Calculated properties

| Formula | Space group | System | Theory | Mean electron mass [m_e] |
|---|---|---|---|---|
| C<sub>6</sub>H<sub>5</sub>I<sub>2</sub>N | P2<sub>1</sub>2<sub>1</sub>2<sub>1</sub>, no. 19 | biaxially strained by +1% in the (010) plane | r2SCAN+D3(BJ) | 1.89 |